## single Hf-for-Co substitution 0.7 Å under the terminating Si plane of CoSi2(111)
rev-vdW-DF2 results
remark: this method missed its lab check on pure metals; the thin clean slab is slightly more stable with its upper planes slid
substitution energy (Hf taken from solid Hf, Co returned to ferromagnetic solid Co): 1.04 eV

## Ru_Si in IrSi(011) (Si termination, depth 1.5 Å), axis convention b < a < c
RPBE on rescaled rev-vdW-DF2 geometries results
remark: the same calculation in rev-vdW-DF2 missed its lab check on pure metals; a whole plane shifted sideways, so it may depend on the slab's size
substitution energy (Ru taken from solid Ru, Si returned to solid Si): 2.68 eV

## F in place of one Si atom in the top plane of the Ni/Si-terminated NiSi(010) surface, axes b < a < c, F relaxes off the site
BEEF-vdW on rescaled rev-vdW-DF2 geometries results
remark: the same calculation in rev-vdW-DF2 missed its lab check on pure metals; metastable, as the impurity lies lower away from the site
substitution energy (F taken from gaseous HF minus ½ H2, Si returned to solid Si): 0.14 eV
segregation energy (from the like site 5.0 Å deep, negative if this site is favored): -2.49 eV

## Mo(110) slab with a single N-for-Mo substitution at 2.1 Å depth, N shifts off the site during geometry optimization
BEEF-vdW on rescaled rev-vdW-DF2 geometries results
remark: the same calculation in rev-vdW-DF2 missed its lab check on pure metals
substitution energy (N taken from gaseous NH3 minus 3/2 H2, Mo returned to solid Mo): 2.38 eV
segregation energy (from the like site 4.4 Å deep, negative if this site is favored): -0.17 eV

## Sn on Ta's site in amorphous Ta4N5, mean over sites
PBEsol on r²SCAN geometries results
remark: not checked against measurements; a learned potential made the glass
substitution energy (against bulk Sn and bulk Ta): 3.37 eV

## single Cl-for-Mo substitution 0.6 Å under the terminating Si plane of Mo3Si(110), Cl shifts off the site during geometry optimization
rev-vdW-DF2 results
remark: this method missed its lab check on pure metals; metastable, as the impurity lies lower away from the site
substitution energy (Cl taken from gaseous HCl minus ½ H2, Mo returned to solid Mo): 1.19 eV
segregation energy (from the like site 4.1 Å deep, negative if this site is favored): -2.90 eV

## Si in place of one Ir atom in the top plane of the Ir(100) surface
r²SCAN+rVV10 on rescaled rev-vdW-DF2 geometries results
remark: the same calculation in rev-vdW-DF2 missed its lab check on pure metals; the real surface reconstructs, unlike this one
substitution energy (Si taken from solid Si, Ir returned to solid Ir): -1.28 eV
segregation energy (from the like site 3.8 Å deep, negative if this site is favored): -1.04 eV

## one S-for-Si substitution 0.5 Å deep in tetragonal WSi2(112) with Si termination, S shifts off the site during geometry optimization
r²SCAN+rVV10 on rescaled rev-vdW-DF2 geometries results
remark: the same calculation in rev-vdW-DF2 missed its lab check on pure metals; metastable, as a structure with a displaced host atom lies lower
substitution energy (S taken from gaseous H2S minus H2, Si returned to solid Si): -0.70 eV
segregation energy (from the like site 4.4 Å deep, negative if this site is favored): -1.92 eV

## Ti_Si in PtSi(011) (Si termination, depth 3.1 Å), axis convention b < a < c
rev-vdW-DF2 results
remark: this method missed its lab check on pure metals
substitution energy (Ti taken from solid Ti, Si returned to solid Si): 0.01 eV
segregation energy (from the like site 5.1 Å deep, negative if this site is favored): -0.26 eV

## B on Ti's site in amorphous TiN, mean over sites
r2SCAN results
remark: not checked against measurements; a learned potential made the glass
substitution energy (against bulk B and bulk Ti): 2.87 eV

## Sc_Ru in the outermost atomic layer of Ru(0001)
BEEF-vdW on rescaled rev-vdW-DF2 geometries results
remark: the same calculation in rev-vdW-DF2 missed its lab check on pure metals
substitution energy (Sc taken from solid Sc, Ru returned to solid Ru): -1.66 eV
segregation energy (from the like site 4.2 Å deep, negative if this site is favored): -1.38 eV

## one phosphorus atom incorporated on the titanium sublattice of Ti5Si3 at 5.1 Å below the Si/Ti-terminated (0001) face, P shifts off the site during geometry optimization
rev-vdW-DF2 results
remark: this method missed its lab check on pure metals
substitution energy (P taken from gaseous PH3 minus 3/2 H2, Ti returned to solid Ti): 0.78 eV

## Hf_Al in RuAl(100) (Al termination, depth 2.8 Å)
r²SCAN+rVV10 on rescaled rev-vdW-DF2 geometries results
remark: the same calculation in rev-vdW-DF2 missed its lab check on pure metals
substitution energy (Hf taken from solid Hf, Al returned to solid Al): -0.29 eV
segregation energy (from the like site 5.8 Å deep, negative if this site is favored): 0.18 eV

## Al in place of one Ni atom 4.3 Å below the Al-terminated NiAl(100) surface
r²SCAN+rVV10 on rescaled rev-vdW-DF2 geometries results
remark: the same calculation in rev-vdW-DF2 missed its lab check on pure metals; the clean slab may be magnetic
substitution energy (Al taken from solid Al, Ni returned to ferromagnetic solid Ni): 1.77 eV

## Pt_Nb in the outermost atomic layer of Nb(110)
RPBE on rescaled rev-vdW-DF2 geometries results
remark: the same calculation in rev-vdW-DF2 missed its lab check on pure metals
substitution energy (Pt taken from solid Pt, Nb returned to solid Nb): -1.83 eV
segregation energy (from the like site 4.6 Å deep, negative if this site is favored): 0.02 eV

## I substituting for one Al atom in the top layer of Al/Sc-terminated Al3Sc(111), I shifts off the site during geometry optimization
r²SCAN+rVV10 on rescaled rev-vdW-DF2 geometries results
remark: the same calculation in rev-vdW-DF2 missed its lab check on pure metals
substitution energy (I taken from gaseous HI minus ½ H2, Al returned to solid Al): -0.90 eV
segregation energy (from the like site 4.9 Å deep, negative if this site is favored): -3.20 eV

## one sulfur atom incorporated on the silicon sublattice of CoSi at 4.4 Å below the Co/Si-terminated (100) face
BEEF-vdW on rescaled rev-vdW-DF2 geometries results
remark: the same calculation in rev-vdW-DF2 missed its lab check on pure metals; the clean slab may be magnetic
substitution energy (S taken from gaseous H2S minus H2, Si returned to solid Si): 2.19 eV

## one phosphorus atom incorporated on the molybdenum sublattice of tetragonal MoSi2 at 1.1 Å below the silicon-terminated (112) face, P shifts off the site during geometry optimization
rev-vdW-DF2 results
remark: this method missed its lab check on pure metals
substitution energy (P taken from gaseous PH3 minus 3/2 H2, Mo returned to solid Mo): 1.98 eV
segregation energy (from the like site 5.0 Å deep, negative if this site is favored): -2.12 eV

## nickel incorporated at one Si lattice site 0.6 Å beneath the Si-terminated (111) surface of TiSi2 (C54), cell edges a₀ < b₀ < c₀, Ni sits off the site in the optimized structure
RPBE on rescaled rev-vdW-DF2 geometries results
remark: the same calculation in rev-vdW-DF2 missed its lab check on pure metals; the clean surface is partly reconstructed
substitution energy (Ni taken from ferromagnetic solid Ni, Si returned to solid Si): 0.29 eV
segregation energy (from the like site 4.4 Å deep, negative if this site is favored): -0.31 eV

## W at an Ta site in a-Ir45Ta55, mean value over the sites sampled
PBEsol on r²SCAN geometries results
remark: not checked against measurements; a learned potential made the glass; only 2 sites gave a value
substitution energy (against bulk W and bulk Ta): 0.28 eV

## Al on Ru's site in amorphous Ru50Zr50, mean over sites
r2SCAN results
remark: not checked against measurements; a learned potential made the glass
substitution energy (against bulk Al and bulk Ru): -0.47 eV

## I in place of one Ta atom 4.0 Å below the Al-terminated Al3Ta(110) surface, I relaxes off the site
r²SCAN+rVV10 on rescaled rev-vdW-DF2 geometries results
remark: the same calculation in rev-vdW-DF2 missed its lab check on pure metals; a host atom moved far off its site
substitution energy (I taken from gaseous HI minus ½ H2, Ta returned to solid Ta): 5.08 eV

## B in place of one Al atom 2.7 Å below the Al-terminated γ-TiAl(110) surface, indices of the four-atom cell
rev-vdW-DF2 results
remark: this method missed its lab check on pure metals
substitution energy (B taken from gaseous BH3 minus 3/2 H2, Al returned to solid Al): 0.57 eV
segregation energy (from the like site 5.5 Å deep, negative if this site is favored): 0.10 eV

## Zn in place of one Cu atom 3.7 Å below the Cu(110) surface
r²SCAN+rVV10 on rescaled rev-vdW-DF2 geometries results
remark: the same calculation in rev-vdW-DF2 missed its lab check on pure metals
substitution energy (Zn taken from solid Zn, Cu returned to solid Cu): -0.24 eV